Task: estimate the r2SCAN on HSE06 geometries result for a S–Si defect pair (S<sub>C</sub>–Si<sub>C</sub>) in cubic diamond (carbon) (charge -1, spin 1/2, about Cs symmetry, nucleus: C with 3 C at 1.50 Å and 1 S at 1.97 Å, with the most spin).
Answer: net spin on the atom (in its Voronoi cell) 0.337 electrons